Computed values

crystal & space group & system & theory & remark & result & expt. \\
\hline
InAlO3 & R32 & - & GGA-PBE & doubtful & hole mass (harmonic mean over directions) 1.820 m_e & - \\
PtNi2Si6 & P-3m1 & (11-20) surface, 3.9 Å film & GGA-PBE & - & mean distance to the nearest neighbour 2.347 Å; distance between the film's outermost nuclei 2.086 Å; shortest distance between two atoms 2.312 Å & - \\
SnPb$_2$Mg$_3$Se$_6$ & C2/m & - & PET-OMat-S (machine-learned potential) & - & transverse speed of sound in a polycrystal 2.151 km/s; elastic Debye temperature 243.7 K & - \\
ordered Sb$_2$S$_{1.5}$Te$_{1.5}$ & Cm & two-dimensional (2D) nanosheet, 1 monolayer & PET-OMAD-S+D3(BJ) (machine-learned potential) & - & cleavage energy 0.7 J/m2 & - \\
LuScAsP & I-4m2 & - & GGA-PBE & - & density 6.435 g/cm³; mean distance to the nearest neighbour 2.723 Å; lattice constant a 5.522 Å; lattice constant c 11.03 Å; mean distance from P to its 6 nearest neighbours 2.744 Å; mean distance from As to its 6 nearest neighbours 2.776 Å & - \\
Sc2AlInO6 & R3 & - & LAK & - & formation energy -3.2 eV/atom & - \\
ordered Sn$_{0.5}$Si$_{0.5}$O$_2$(100) slab & Pmn2$_1$ & 9.0 Å thick & rev-vdW-DF2 & - & calculated band gap 0.3 eV & - \\
PdNiSeTe & P3m1 & - & DFT-LDA & doubtful: it includes the strain energy of another functional's geometry & formation energy -0.2 eV/atom & - \\
wurtzite gallium(III) nitride(10-10) slab & - & 8.4 Å thick & GGA-PBE & - & mean distance to the nearest neighbour 1.893 Å; distance between the film's outermost nuclei 6.460 Å; shortest distance between two atoms 1.830 Å & - \\
Ba$_4$HgCdSn$_2$(10-10) slab & R-3m & 8.7 Å thick & GGA-PBE & - & surface energy 0.5 J/m2 & - \\
TaNb3As4P4 & Cm & - & GGA-PBEsol & - & calculated band gap 0.0 eV & - \\
cubic magnesium phosphide & - & - & HSE06@PBE & - & calculated widest gap near the Fermi level 2.297 eV; calculated gap between filled and empty levels 2.297 eV & band gap 1.6 eV (approximate value) \\
AlCu & R-3m & neutral missing aluminum atom, supercell of 32 atoms, under copper-rich conditions & r2SCAN meta-GGA & doubtful: it includes the strain energy of another functional's geometry & formation energy 1.1 eV & - \\
BaCu2As2 & I4/mmm & Ag substituting for Cu, 1 in 10 & GGA-PBEsol & - & lattice constant a 4.252 Å; lattice constant c 11.20 Å; mean distance from the doped site to its 4 nearest neighbours 2.614 Å; change in volume per atom 0.791 % & - \\
Ga$_3$AlPAs$_3$ & Amm2 & neutral arsenic self-interstitial, 32 atoms/cell & PW91 & - & calculated gap between filled and empty levels 0.000 eV & - \\
ordered Ga$_{0.4}$Al$_{0.6}$(010) slab & Immm & 10.3 Å thick & GGA-PBEsol & - & surface energy 0.8 J/m2 & - \\